At the r2SCAN+U level, CrAlMnO4 spinel in Imma (calculated at 300 K) shows a lattice thermal conductivity of 27 W/(m K), an isotopically pure lattice thermal conductivity of 27 W/(m K), a lattice thermal conductivity in 100 nm grains of 13 W/(m K), a lattice thermal diffusivity of 9.3 mm²/s, an isochoric heat capacity of 2.86 MJ/(m³ K) and a heat capacity weighted anharmonic linewidth percent of frequency of 0.77. According to r2SCAN and HSE06, Gd5Y3O12 (gadolinium yttrium oxide) in I2_12_12_1 (remark: signs depend on the cell's orientation) has a piezoelectric strain coefficient (d14) of 0.1 pC/N, a piezoelectric strain coefficient (d25) of 0.0 pC/N and a piezoelectric strain coefficient (d36) of 0.0 pC/N.